titanium trisulphide (space group Cmcm), +0.75% isotropic strain within the (010) plane; PBEsol+DMFT; largest lasting moment of a d shell in the paramagnet 0.038 μB; largest instantaneous moment of a d shell 1.483 μB